DFT (PBE) run on Sr2N (R-3m), (11-20) surface plane, 9.5 Å film (remark: doubtful: it includes the strain energy of another functional's geometry) finished: surface energy = 0.60 J/m2
DFT-LDA run on In5AlN6 (P3m1), Sn-for-In substitution (site 1 of 5), 1 in 15 (remark: doubtful: it includes the strain energy of another functional's geometry) finished: substitution energy = 0.35 eV
DFT (PBEsol) run on Sn2PbSi3Ge6 (Cm) finished: density of states within about 0.4 eV of the Fermi level = 0.085 states/eV per atom, energy of mixing from SnSiGe2 and PbSiGe2 in the Cm structure = 3.007 meV/atom
DFT (PBEsol) run on SrGe2 (P-3m1), Ca-for-Sr substitution, 1 in 9 (remark: doubtful: it includes the strain energy of another functional's geometry) finished: substitution energy = 0.16 eV